Simulation summary

In3Al3As2Sb4 in P3m1 by PET-MAD-S 1.6 (machine-learned potential) → arithmetic mean of the Voigt and Reuss shear moduli 24.56 GPa, Young's modulus (Voigt–Reuss–Hill average) 63.36 GPa, C11 87.63 GPa, C12 33.64 GPa, C13 28.49 GPa, C33 96.04 GPa
Cs2SrZnBr6 in #87 by PET-OMat-S+D3(BJ) (machine-learned potential) → arithmetic mean of the Voigt and Reuss shear moduli 7.56 GPa, Young's modulus (Voigt–Reuss–Hill average) 20.47 GPa, C11 32.68 GPa, C12 14.77 GPa, C13 20.81 GPa, C33 35.68 GPa
Cr5NiTe6 in P-3m1 by PET-OMat-S (machine-learned potential) → arithmetic mean of the Voigt and Reuss shear moduli 24.16 GPa, Young's modulus (Voigt–Reuss–Hill average) 62.29 GPa, C11 86.66 GPa, C12 40.40 GPa, C13 33.71 GPa, C33 62.49 GPa
HgFeAl4Se8 in #216 by MACE-MPA-0 (machine-learned potential) → arithmetic mean of the Voigt and Reuss shear moduli 22.11 GPa, Young's modulus (Voigt–Reuss–Hill average) 59.52 GPa, C11 78.59 GPa, C12 57.17 GPa, C44 35.77 GPa, polycrystalline Poisson's ratio ν (Hill average) 0.346
YGaN2 in #156 by DFT-PBE → arithmetic mean of the Voigt and Reuss shear moduli 37.60 GPa, Young's modulus (Voigt–Reuss–Hill average) 102.0 GPa, C11 174.2 GPa, C12 82.81 GPa, C13 94.85 GPa
In3Ga5N4As4 in #156 by PET-MAD-S 1.6 (machine-learned potential) → arithmetic mean of the Voigt and Reuss shear moduli 35.26 GPa, Young's modulus (Voigt–Reuss–Hill average) 93.36 GPa, C11 122.7 GPa, C12 61.69 GPa, C13 65.41 GPa, C33 175.8 GPa
3C-SiC in #216 by SevenNet-l3i5 (machine-learned potential) → arithmetic mean of the Voigt and Reuss shear moduli 124.8 GPa, Young's modulus (Voigt–Reuss–Hill average) 309.1 GPa, relative total energy (R3m phase taken as zero) -1.25 meV/atom, polycrystalline Poisson's ratio ν (Hill average) 0.238, HV (empirical estimate) 18.85 GPa, vL (polycrystal) 10.70 km s⁻¹ [measured: shear modulus 191 GPa (β), Young's modulus 480 GPa (β, zincblende), Poisson's ratio 0.19 (β), microindentation hardness 25.5 GPa (β), longitudinal speed of sound 11.2 km/s (cubic)]
MnAs4 in #2 by PET-OMat-S (machine-learned potential) → arithmetic mean of the Voigt and Reuss shear moduli 59.33 GPa, Young's modulus (Voigt–Reuss–Hill average) 146.0 GPa, maximum phonon frequency at Γ (simulation cell) 295.7 cm⁻¹, polycrystalline Poisson's ratio ν (Hill average) 0.231, vL (polycrystal) 5.146 km s⁻¹, polycrystalline transverse sound velocity 3.045 km s⁻¹
CuZn3O4 in #156 by MACE-MPA-0 (machine-learned potential) → arithmetic mean of the Voigt and Reuss shear moduli 31.04 GPa, Young's modulus (Voigt–Reuss–Hill average) 86.18 GPa, C11 178.2 GPa, C12 116.6 GPa, C13 95.65 GPa, C33 183.4 GPa
SbAl3PAs3 in #6 by PET-OMAD-S (machine-learned potential) → arithmetic mean of the Voigt and Reuss shear moduli 27.07 GPa, Young's modulus (Voigt–Reuss–Hill average) 69.45 GPa, polycrystalline Poisson's ratio ν (Hill average) 0.283, vL (polycrystal) 4.640 km s⁻¹, polycrystalline transverse sound velocity 2.554 km s⁻¹, θD from elastic constants 298.3 K
Zn5STe4 in #160 by Stillinger-Weber (force field) → arithmetic mean of the Voigt and Reuss shear moduli 26.77 GPa, Young's modulus (Voigt–Reuss–Hill average) 71.16 GPa, C11 115.6 GPa, C12 57.07 GPa, C13 45.32 GPa, C33 101.3 GPa
Sc2Nb2CN3 in #166 by PET-MAD-S 1.6 (machine-learned potential) → arithmetic mean of the Voigt and Reuss shear moduli 135.0 GPa, Young's modulus (Voigt–Reuss–Hill average) 337.1 GPa, C11 399.2 GPa, C12 150.4 GPa, C13 126.0 GPa, C33 408.4 GPa